First-principles data

At the r²SCAN level, PdBi (space group P63/mmc) shows an interband ε2 (0.5 eV) of 36, an interband ε2 (0.75 eV) of 49, an interband ε2 (1 eV) of 49, an interband ε2 (1.25 eV) of 39, an interband ε2 (1.5 eV) of 24 and an interband ε2 (2 eV) of 14. At the r2SCAN+rVV10 level, tetragonal calcium lanthanum bismuth nitride (CaLa$_{2}$BiN) (space group P4/mmm) shows an interband ε2 (3 eV) of 8.4 and an interband ε2 (5 eV) of 8.6. At the r2SCAN+rVV10 level, monoclinic Hg$_{3}$SeS (space group P2$_{1}$/m) shows a volume of 27.6 Å³/atom. According to r²SCAN, YMgZn17 (space group R3m) has a mean Bader basin volume (Y) of 16.2 Å³, a mean Bader basin volume (Mg) of 7.3 Å³ and a mean Bader basin volume (Zn) of 15.8 Å³. At the r2SCAN shifted to the HSE06 gap + SOC level, cubic thallium tantalum sulfide (Tl$_{3}$TaS$_{4}$) (space group I-43m) shows a refractive index at long wavelengths of 2.63, an electronic permittivity of 6.92, a refractive index at 589 nm of 2.87, a Abbe number of 8.0, an onset of direct absorption at 1 per μm of 2.95 eV and a calculated onset above band gap of 0.29 eV. According to r2SCAN+rVV10, RbPuSnS3 (space group P21/m) has a band centre from the valence band top (filled shells, Sn 5s) of -6.48 eV, an electrons per atom (filled shells, Sn 5p) of 1.9, an electrons per atom (filled shells, S 3p) of 4.7 and a band centre from the valence band top (filled shells, S 3p) of -3.04 eV. At the r2SCAN+rVV10 level, orthorhombic HfGeS$_{4}$ (space group Cmc2$_{1}$) shows a mean Bader basin volume (Hf) of 12.0 Å³, a mean Bader basin volume (Ge) of 16.2 Å³ and a mean Bader basin volume (S) of 25.4 Å³. At the r²SCAN level, tetragonal Hf$_{12}$TiAl$_{3}$ intermetallic (space group P4/mmm) shows a states at Fermi level with spin-orbit coupling of 0.96 per eV per atom and a cohesive energy with spin-orbit coupling of 5.64 eV/atom. At the r2SCAN+rVV10 level, RbPbYCl6 (space group P-31c) shows a nearest neighbours (Y–Cl) of 2.64 Å, a nearest neighbours (Pb–Cl) of 2.89 Å and a nearest neighbours (Rb–Cl) of 3.24 Å. According to r²SCAN, monoclinic calcium manganese germanide (CaMnGe$_{2}$) (space group P2$_{1}$/m) has a mean Bader basin volume (Ca) of 14.6 Å³, a mean Bader basin volume (Mn) of 15.1 Å³ and a mean Bader basin volume (Ge) of 25.7 Å³. According to r²SCAN, hexagonal CaY$_{3}$ intermetallic (space group P-6m2) has an electrons per atom (filled shells, Y 4d) of 2.1 and a band centre from the Fermi level (filled shells, Y 4d) of -0.91 eV. At the r2SCAN + SOC level, monoclinic sodium strontium lead oxide (Na$_{2}$Sr$_{3}$PbO$_{6}$) (space group C2/m) shows a valence spin splitting of 0.00 meV, a valence spin splitting coefficient α of 0.00 eV Å, a conduction spin splitting of 0.00 meV and a conduction spin splitting coefficient α of 0.00 eV Å. At the r²SCAN level, AgFeLa2N (space group P4/mmm) shows a unscreened plasma energy of free electrons of 3.18 eV, a least unscreened plasma energy over polarisations of 3.10 eV, a lowest plasmon of 11.29 eV, a sunlight absorbed by an opaque piece of 47 %, a daylight through a 10 nm film of 32 % and a width of hyperbolic range of 0.00 eV. At the HSE06 level, monoclinic potassium cerium protactinium sulfide (K$_{2}$CePaS$_{4}$) (space group P2/m) shows a calculated band gap of 0.00 eV. At the r²SCAN level, orthorhombic Y$_{2}$Ni$_{2}$Ga intermetallic (space group Cmmm) shows a unscreened plasma energy of free electrons of 4.50 eV, a least unscreened plasma energy over polarisations of 3.03 eV, a lowest plasmon of 13.78 eV, a plasmonic quality −ε1/ε2 at 633 nm of 0.32, a sunlight absorbed by an opaque piece of 39 % and a daylight through a 10 nm film of 28 %. At the HSE06 level, rhombohedral barium copper rhenium oxide (Ba$_{2}$CuReO$_{6}$) (space group R-3m) shows a calculated band gap of 1.64 eV.